Simulation summary

Within r2SCAN, LiMgGaAlPbBi (Pm) is found to have a formation energy per atom of -0.2 eV/atom.
orthorhombic FeGaB (#47) was studied in r2SCAN, where its formation energy per atom equals -0.1 eV/atom.
Within r2SCAN+rVV10, LaNbS4 (Pnna) is found to have a formation energy per atom of -1.6 eV/atom.
monoclinic Ta₃Ir₃Bi₂ (#8) was studied in r2SCAN+rVV10, where its formation energy per atom equals -0.4 eV/atom.
Ca2Sc2O5 (C2/m) was studied in r2SCAN, where its formation energy per atom equals -3.5 eV/atom.
Within r2SCAN+rVV10, tetragonal Zn₂TeS (#122) is found to have a formation energy per atom of -0.7 eV/atom.
rhombohedral Mg₄VO₅ (#166) was studied in r2SCAN, where its formation energy per atom equals -2.8 eV/atom.
hexagonal CoRhBi (#194) was studied in r2SCAN+rVV10, where its formation energy per atom equals 0.3 eV/atom.
monoclinic CoPt₂Te₄ (#12) was studied in r2SCAN+rVV10, where its formation energy per atom equals -0.2 eV/atom.
Within r2SCAN, rhombohedral PtGaAl (#166) is found to have a formation energy per atom of -0.8 eV/atom.
Ca2CuSnGeAs (P63mc) was studied in r2SCAN, where its formation energy per atom equals -0.7 eV/atom.
triclinic Zr₂WN₄ (#2) was studied in HSE06, where its formation energy per atom equals -1.2 eV/atom.
monoclinic Na₃TbHfO₅ (#12) was studied in r2SCAN, where its formation energy per atom equals -2.9 eV/atom.
Within r2SCAN, Be2(BO3)F (R32) is found to have a formation energy per atom of -3.0 eV/atom.
Within r2SCAN+rVV10, monoclinic Be₄SnS₄ (#6) (without spin polarization) is found to have a formation energy per atom of -0.9 eV/atom.
Within r2SCAN, tetragonal Ba₃HfSe₅ (#127) is found to have a formation energy per atom of -2.1 eV/atom.